Calculated properties

crystal; symmetry; method; result
double perovskite Ba2CaTeO6; -; r²SCAN+rVV10; E_f -2.71 eV atom⁻¹
Ta5Sn4; P4/m, no. 83; r2SCAN meta-GGA; "calculated density 12.31 g/cc; cohesive energy per atom 5.71 eV atom⁻¹; electronic density of states at the Fermi level N(EF) 0.545 per eV per atom"